Computed values

## Ti2Nb2CN3 (space group C2/m)
r2SCAN meta-GGA results
density of states within about 0.4 eV of the Fermi level: 0.332 states/eV per atom

## tetragonal YRh₂Zn₄ (space group P4₂/mnm, tetragonal)
optB88-vdW results
density of states within about 0.4 eV of the Fermi level: 0.443 states/eV per atom

## rhombohedral Pd₂AuSi₄ (space group R-3m, rhombohedral)
DFT (PBEsol) results
density of states within about 0.4 eV of the Fermi level: 0.310 states/eV per atom

## rhombohedral Ti₃TaCo₈ (space group R3m, rhombohedral), neutral Co vacancy (site 4 of 4), 36-atom supercell
DFT (PBEsol) results
density of states within about 0.4 eV of the Fermi level: 1.351 states/eV per atom
net spin moment of the cell: 0.003 μB
largest spin moment on one atom: 0.000 μB